Calculated properties

## HfCl4 adsorbed on bare cubic TaN(100), distorted, coverage 0.65 per nm², intact
vdW-DF2 results
remark: the thin slab distorts; the surface is metastable, as it has a lower form
shortest bond from adsorbate Hf to surface N: 2.01 Å

## Si(111) with a monolayer of H (one on each outermost Si atom), etch step (*Si)GeHF2 + HF(g) → *SiH + GeHF3(g) (HF breaking the last Ge-Si back bond), 1.15 nm² cell
RPBE//r2SCAN+rVV10 results
remark: r2SCAN+rVV10 missed its lab check on barriers
activation barrier (from the adsorbed state): 2.01 eV
transition-state energy (relative to the separated reactants): 1.85 eV
reverse barrier (from the adsorbed products): 1.97 eV

## 2H-MoTe2 [P63/mmc], Hf on Mo's site
r2SCAN+rVV10 results
remark: the spin is unsure
unpaired electrons (charge -1): 1
unpaired electrons (charge -2): 0.0
local moment on the Hf atom (charge -1, in its PAW sphere): 0.06 μB

## a-MoO3 surface (4.1 OH nm⁻²) representing the native oxide of molybdenum, reaction hexyne → C6H9* + H* (by C-H scission; hexyne = 3-hexyne), 1.46 nm² cell
rev-vdW-DF2//r2SCAN+rVV10 results
remark: not checked against measurements; one patch of a glass that a learned potential made
reaction energy (from the separated reactants to the adsorbed products): -0.55 eV

## initially clean AlN(10-10) with 1.1 nm⁻² of N replaced, each by 3 Cl, 0.93 nm² cell
r2SCAN+rVV10 results
number of broken back bonds in the cell: 0.0

## first transition state in the aqueous oxidation of the Si-Si bond of Si(SiH3)2(OH)-SiH3 (a cluster model of silicon) by HO2⁻, 6 further explicit waters, etchant at 1 mol/L, multistep oxidation; at this point: Si-O forms
ωB97M-V/SMD//B3LYP-D4 results
Si-Si Wiberg bond order (bond to the leaving group): 0.93
intrinsic atomic orbital charge on the central Si: 0.62 e
intrinsic atomic orbital charge on the leaving Si: 0.34 e
Si-O Wiberg bond order (forming bond): 0.19

## gas-phase reaction Ti(SiH3)Cl3 → Ti(SiH3)Cl2 + Cl
ωB97M(2)//PBE0-D3(BJ) results
bond dissociation enthalpy at 298 K: 425.8 kJ/mol

## gaseous Sn(NH2)⁺, singlet, cation of: amidotin
ωB97X-D3(BJ) results
Hirshfeld charge on the Sn atom: 0.99 e
Hirshfeld charge on the amido ligand: 0.01 e

## 4H-silicon carbide, Cu-on-Si substitution, on the 2b site with 4 C neighbours at a mean 1.89 Å
DD-RSH-CAM results
distance from the Cu atom to its nearest neighbour, C (charge +1): 2.02 Å
displacement of the Cu atom from the lattice site (charge +1): 0.02 Å
distance from the Cu atom to its nearest neighbour, C (charge 0): 2.01 Å
displacement of the Cu atom from the lattice site (charge 0): 0.01 Å
distance from the Cu atom to its nearest neighbour, C (charge -1): 1.98 Å
displacement of the Cu atom from the lattice site (charge -1): 0.09 Å

## dissociative attachment process e + MoI3 → I + MoI2⁻ in the gas phase
B2GP-PLYP-D3(BJ)//ωB97X-D3(BJ) results
remark: not checked against measurements
thermochemical threshold energy at 0 K: -0.01 eV

## gas-phase dissociation RhCp(CO)(NMe3)⁺ → RhCp(CO) + NMe3⁺
ωB97M-V//ωB97X-D3(BJ) results
remark: not checked against measurements; a ground state's spin is unsure
dissociation energy at 0 K: 3.13 eV

## Zr(NEtMe)4 adsorbed on bare α-Al2O3(0001), coverage 0.73 per nm², intact
r2SCAN+rVV10 results
shortest bond from adsorbate Zr to surface O: 2.39 Å
shortest bond from adsorbate N to surface Al: 1.89 Å
largest change in Zr-N bond length on adsorption: 0.313 Å
largest change in C-N bond length on adsorption: 0.046 Å
largest change in C-H bond length on adsorption: -0.019 Å